Simulation summary

Task: estimate the r2SCAN + T-matrix and Boltzmann transport result for a substitutional bromine dopant in cubic diamond (carbon) (charge +1, no free-carrier scattering, 1e20 defects/cm³) (remark: this method missed its lab check on dopants that give free carriers).
Answer: average inverse phonon lifetime due to defects at 4 THz 4.5 ns⁻¹, average inverse phonon lifetime due to defects at 6 THz 76 ns⁻¹, average inverse phonon lifetime due to defects at 8 THz 840 ns⁻¹, average inverse phonon lifetime due to defects at 12 THz 160 ns⁻¹, average inverse phonon lifetime due to defects at 16 THz 160 ns⁻¹ and average inverse phonon lifetime due to defects at 24 THz 140 ns⁻¹

Q: What does HSE06 give for Ga on Si's site next to Zn on Si's site in diamond cubic Si [Fd-3m] (charge 0, spin 1/2, about Cs symmetry, nucleus: Si with 4 Si at 2.35 to 2.36 Å, 3.8 Å from the atom with the most spin, mean of 2 alike) (remark: probably depends on the cell's size)?
A: The local spin population from Voronoi analysis is 0.026 electrons, the site-projected net spin of s character (PAW sphere) is 0.001 electrons, the PAW-sphere p spin population of the atom is 0.011 electrons and the d-orbital spin population in the atom's PAW sphere is 0.001 electrons.